Calculated properties

Boltzmann equation in r2SCAN run on AlVO₄ (aluminum orthovanadate) (Cmcm), temperature: 300 finished: orientation-averaged phonon thermal conductivity at 300 K from r²SCAN Boltzmann transport calculations = 22.34 W/(m K), r2SCAN phonon thermal conductivity κ_ph in the direction of poorest heat conduction at 300 K = 19.8 W/(m K), lattice thermal conductivity anisotropy ratio κ_max/κ_min at 300 K (BTE, r2SCAN) = 1.29, mean relative spectral width of the phonon modes at 300 K from Boltzmann transport theory at the r²SCAN level = 0.94 %, relative coherence contribution to the lattice thermal conductivity at 300 K (BTE, r2SCAN) = 1.64 %
Boltzmann equation in r2SCAN run on Be₂S₂₀Si₉ (P4̄2m), temperature: 300 finished: orientation-averaged phonon thermal conductivity at 300 K from r²SCAN Boltzmann transport calculations = 3.94 W/(m K), r2SCAN phonon thermal conductivity κ_ph in the direction of poorest heat conduction at 300 K = 2.19 W/(m K), κ_L,max/κ_L,min (r2SCAN, 300 K) = 3.4, mean phonon Γ/ω (r2SCAN, 300 K) = 1.4 %, relative coherence contribution to the lattice thermal conductivity at 300 K (BTE, r2SCAN) = 10.00 %
Boltzmann equation in r2SCAN+rVV10 run on ZnTeO₃ (zinc tellurite) (Pbca), temperature: 300 finished: orientation-averaged phonon thermal conductivity at 300 K from r²SCAN Boltzmann transport calculations = 1.95 W/(m K), κ_lat along the lowest-conductivity axis (T = 300 K, BTE, r²SCAN) = 1.36 W/(m K), lattice thermal conductivity anisotropy ratio κ_max/κ_min at 300 K (BTE, r2SCAN) = 1.77, mean fractional phonon linewidth ⟨Γ/ω⟩ at T = 300 K from vdW-corrected r²SCAN = 3.5 %, proportion of κ_lat due to interband phonon tunnelling at 300 K (r2SCAN with vdW interactions) = 21 %
Boltzmann equation in r2SCAN run on ordered Ga₀.₇₅Al₁.₂₅O₃ (Cm), temperature: 300 finished: orientation-averaged phonon thermal conductivity at 300 K from r²SCAN Boltzmann transport calculations = 21.88 W/(m K), r2SCAN phonon thermal conductivity κ_ph in the direction of poorest heat conduction at 300 K = 14.9 W/(m K), lattice thermal conductivity anisotropy ratio κ_max/κ_min at 300 K (BTE, r2SCAN) = 2.24, mean relative spectral width of the phonon modes at 300 K from Boltzmann transport theory at the r²SCAN level = 0.88 %, relative coherence contribution to the lattice thermal conductivity at 300 K (BTE, r2SCAN) = 2.13 %